Computed values

| Crystal | Symmetry | Case | Method | Result |
|---|---|---|---|---|
| Au | Fm-3m | La on Au's site at the intrinsic stacking fault on (111) | r2SCAN (VASP) | Bader charge of La at the site nearest the fault plane 1.7 e; distance from La on the site closest to the fault plane to its nearest Au neighbor 3.017 Å; off-site shift Δr(La) at the site closest to the fault 0.03 Å; Bader charge on La in the bulk-like region far from the fault 1.6 e; shortest La–Au bond length far from the fault 3.003 Å; off-center displacement of La far from the fault 0.00 Å |
| hexagonal lanthanum sesquioxide | - | pair made of a Si substitutional on La and a Sr substitutional on La, charge 0 | r2SCAN | q_Bader(La) for one atom 3.6 Å from the defect center 2.11 e; q_Bader(O) for one atom 4.3 Å from the defect center -1.45 e; mean QTAIM charge q(O) of 2 atoms 4.4 Å from the centre of the defect -1.40 e; q_Bader(O) for one atom 4.8 Å from the defect center -1.37 e; mean QTAIM charge q(La) of 2 atoms 5.0 Å from the centre of the defect 2.08 e; q_Bader(O) for one atom 5.3 Å from the defect center -1.40 e |